Compound, Case, Theory, Sb-Si distance [Å], Sb-Cl distance (center to ligand) [Å], Cl-Sb-Cl angle [degrees], Cl-Sb-Si angle [degrees]
gaseous Sb(SiMe3)Cl2⁺, "doublet, cation of: dichloro(trimethylsilyl)antimony", ωB97X-D3(BJ), 2.754, 2.280, 100, 99